We ran HSE06 (partly with r²SCAN force constants) + T-matrix and Boltzmann transport on As at the O position (As$_{\mathrm{O}}$) in beta-Ga$_{2}$O$_{3}$ (space group C2/m) (threefold (two tetrahedral Ga neighbors) O site, charge +1, no free-carrier scattering, 1e20 defects/cm³, 300 K, relaxation-time approximation) (remark: the same calculation in r2SCAN missed its lab check on dopants that give free carriers; the defect's scattering is probably a little low) and found that its phonon frequency (below which 50% of the heat is carried) is 2.0 THz and its phonon mean free path (below which 50% of the heat is carried) is 71 nm.

We ran ωB97M-V//ωB97X-D3(BJ) on the gas-phase dissociative ionization e⁻ + CH2OMe → HCHO + CH3⁺ + 2 e⁻ (parent molecule: methoxymethyl radical) (remark: not checked against measurements) and found that its thermochemical threshold energy at 0 K is 10.12 eV.

We ran PBE0-D3(BJ)//ωB97X-D3(BJ) on the gas-phase dissociative ionization e⁻ + SnH2Et2 → SnHEt2⁺ + H + 2 e⁻ (remark: not checked against measurements) and found that its thermochemical threshold energy at 0 K is 9.58 eV.

When the isolated neutral Ca–Y diatomic system (lowest electronic state found, classical scattering by the repulsive part of the potential, by centre-of-mass energy) is calculated with scalar-relativistic PBE0 (remark: not checked against measurements), the momentum-transfer cross section (at 100 eV) is 4.31 Å², the momentum-transfer cross section (at 300 eV) is 2.54 Å², the momentum-transfer cross section (at 1000 eV) is 1.28 Å² and the momentum-transfer cross section (at 3000 eV) is 0.612 Å².